LAK on r²SCAN geometries run on amorphous InGaZnO4 quenched at 270 K/ps, O atom (bonded to 1 In and 2 Ga; 2.89 Å from the defect) at interstitial H (charge +1; as a hydroxyl; nearest metals Ga at 2.3 Å, Ga at 2.5 Å, In at 3.2 Å, Ga at 3.4 Å and In at 3.5 Å) (remark: such values missed their lab check; a learned potential made the glass; includes a lasting rearrangement of the glass) finished: C_Q (e²qQ/h) of ¹⁷O = 5.17 MHz